crystal & space group & system & theory & remark & result \\
\hline
IrRh2Sn & I4/mmm & +1.2% uniaxial strain along [001] & PBEsol & - & density of states within about 0.2 eV of the Fermi level 1.178 states/eV per atom; mean Fermi velocity 2.224 10⁵ m/s; energy relative to the unstrained cell 1.474 meV/atom; uniaxial stress, positive in tension 2.798 GPa \\
Ga3ScO6 & R32 & - & MACE-MPA-0+D3(BJ) (machine-learned potential) & - & bulk modulus 193 GPa \\
HfZrN2 & C2/m & - & PET-OMat-S (machine-learned potential) & without LO-TO splitting & highest zone-center phonon 625 cm-1 \\
ordered Ga$_{0.5}$Al$_{0.5}$P & R3m, rhombohedral & +3% biaxial strain in the (0001) plane & PBEsol & - & lowest optical phonon at the zone centre (negative if imaginary) 91.48 cm⁻¹ \\
CuPb$_{2}$TeO$_{6}$ & I4/m & (001)-plane biaxial strain: +2%, cell clamped out of plane & HSE06 & - & largest spin moment on one atom 0.774 μB \\
ScSb$_{3}$SeTe$_{5}$ & - & two-dimensional (2D) nanosheet & PBE & doubtful & ionization potential 5.1 eV \\
TiSiC$_{2}$ & P3m1, trigonal & +0.8% biaxial strain in the (0001) plane & PET-OMAD-S (machine-learned potential) & - & volume 12 Å³/atom \\
Li$_{2}$IrFeO$_{4}$ & R$\bar{3}$m, rhombohedral & - & MACE-MPA-0 (machine-learned potential) & - & volume 10 Å³/atom \\